Simulation summary

HfTiNO in R3m, F substituting for O, 25% F by LDA → density of states within about 0.4 eV of the Fermi energy 0.461 states/eV per atom